MnGeTe₃ (R-3, #148), nonmagnetic calculation | rev-vdW-DF2 | electronic DOS in a window of about ±0.4 eV centered on the Fermi energy 1.259 states/eV per atom | energy difference ΔE with respect to the ferromagnetically initialised state 694.3 meV per Mn atom
InAg2Sn4 (C2/m) | HSE | calculated VBM–CBM gap 0.00 eV
Hf-Pt-Pd compound Hf₄PtPd (P4/mmm, #123), (001) biaxial strain, ε = +1.5% | GGA-PBEsol | mean atomic volume 18.9 Å³/atom
ZnCu₂SiS₂Se₂ (Fmm2, #42), under 12 GPa pressure | MACE-MPA-0 (machine-learned potential) | mean atomic volume 17.8 Å³/atom
Mo-Co-Rh compound Mo₄CoRh (F-43m, #216) | HSE | C44 87.29 GPa | maximum local spin moment 2.401 μ_B | isotropic Poisson ratio (VRH) 0.328 | vL (polycrystal) 5.724 km s⁻¹ | vt (polycrystal) 2.894 km s⁻¹ | Debye temperature (elastic) 387.5 K
ordered PbSe₀.₇₅Te₀.₂₅ (P4mm, #99) | r²SCAN | average electron effective mass 0.18 mₑ
ordered SrZr₀.₅Hf₀.₅O₃ (P2₁/c, #14) | GGA-PBEsol | average electron effective mass 0.66 mₑ
La4SnSe3 (I4/mmm), -2.25% uniaxial strain along [110] | GGA-PBEsol | mean atomic volume 28.8 Å³/atom
barium titanium phosphide (BaTiP₂) (Cmcm, #63) | MACE-MPA-0+D3(BJ) (machine-learned potential) | mean atomic volume 22.9 Å³/atom
Co-Au-Ga-Bi compound CoAu₅Ga₂Bi₂ (P3m1, #156) | GGA-PBEsol | lattice parameter a 4.341 Å | unit-cell edge length c 12.57 Å | D_calc 12.96 g/cc | average distance from each atom to its closest neighbor 2.649 Å
Ru-Ni-Co compound RuNi₃Co₂ (P3m1, #156) | BLYP | magnetization M 0.74 Bohr magnetons per atom
Cu2Sn2Te3 (P21/c), at 4 GPa | r²SCAN | mean atomic volume 23.7 Å³/atom
C₃₈H₄₀Cl₆N₆O₂S₂ (P-1, #2), under 0.5 GPa pressure | mBEEF | harmonic average of the effective mass of holes over crystal directions 0.960 mₑ
Ba2MnB2O6 (C2/m), spins alternating (010) planes | r²SCAN | mean atomic volume 12.9 Å³/atom
Al3B4N6As (R3m) | OFR2 | electronic DOS in a window of about ±0.4 eV centered on the Fermi energy 0.055 states/eV per atom
magnesium lanthanum nickel phosphide (MgLaNi₂P₂) (P-3m1, #164) | SevenNet-l3i5 (machine-learned potential) | formation energy from the elements -0.91 eV per atom